First-principles data

PBEsol run on diffusion of the pair of substitutional S and a vacancy on Cu sites along the Σ5 (310)[001] symmetric tilt grain boundary in θ-CuAl2 (remark: not checked against measurements; the defect's lowest form includes an antisite, and might come apart) finished: defect segregation energy, E_seg, from the CuAl2 bulk to the boundary (negative for attraction) = -0.89 eV